DFT results

NbRe2Se2Te4 (P3m1) | LDA | net spin moment: 0.00 μB/atom
Hf1 Mo1 O8 Ti1 Zr1 (P222, orthorhombic), -0.8% uniaxial strain along [010] | vdW-DF-cx | net spin moment: 0.17 μB/atom
Mn1 Ru6 Ta1 (P4/mmm, tetragonal) | r2SCAN (remark: doubtful) | net spin moment: 0.07 μB/atom
HfMnSe4 (C2/m) | LDA | net spin moment: 0.49 μB/atom